{"compound": "Ru4V3Zn", "space_group": "R-3m, #166", "method": "PET-OMat-S (machine-learned potential)", "E_f [eV per atom]": -0.3}
{"compound": "GeIrZn2", "space_group": "P6_3/mmc, #194", "method": "LDA+SOC", "E_f [eV per atom]": -0.2}
{"compound": "Ag6Au5Zn", "space_group": "Immm, #71", "method": "r²SCAN+D4", "remark": "doubtful: it includes the strain energy of another functional's geometry", "E_f [eV per atom]": -0.1}
{"compound": "CuPtZr4", "space_group": "P4/mmm, #123", "method": "PBEsol", "E_f [eV per atom]": -0.4}
{"compound": "Ir4LiNa3Sn4Ti4", "space_group": "P-43m, #215", "method": "HSE06", "E_f [eV per atom]": -0.5}
{"compound": "Se6Sn2V", "space_group": "P-31m, #162", "method": "MS0", "remark": "doubtful: it includes the strain energy of another functional's geometry", "E_f [eV per atom]": -0.4}
{"compound": "Rh5Sc4Zr", "space_group": "P4/mmm, #123", "method": "PET-OMat-S (machine-learned potential)", "E_f [eV per atom]": -1.0}
{"compound": "LiPbRhZr", "space_group": "F-43m, #216", "method": "r²SCAN+SOC", "E_f [eV per atom]": -0.6}
{"compound": "SrCaMgPBi", "space_group": "Cmc21", "method": "SevenNet-l3i5 (machine-learned potential)", "E_f [eV per atom]": -0.9}
{"compound": "As4Hg2SiSn", "space_group": "I-4, #82", "method": "MACE-MPA-0+D3(BJ) (machine-learned potential)", "E_f [eV per atom]": 0.1}
{"compound": "Sc3Pd12In", "space_group": "P4/mmm", "method": "PBEsol", "E_f [eV per atom]": -0.8}
{"compound": "GeRh2Zn", "space_group": "P4/mmm, #123", "method": "r²SCAN+D3(BJ)-ATM", "E_f [eV per atom]": -0.5}
{"compound": "Nb2SnTe6", "space_group": "C2/m, #12", "method": "optB86b-vdW", "remark": "doubtful: it includes the strain energy of another functional's geometry", "E_f [eV per atom]": -0.3}
{"compound": "Al5Co4Pt", "space_group": "P4/mmm, #123", "method": "PET-OMat-S (machine-learned potential)", "E_f [eV per atom]": -0.7}
{"compound": "Zr6Ru2PtSi6", "space_group": "Immm", "method": "r²SCAN", "E_f [eV per atom]": -1.0}
{"compound": "Cu2Ta3TiV6", "space_group": "R3m, #160", "method": "HSE06", "E_f [eV per atom]": 0.0}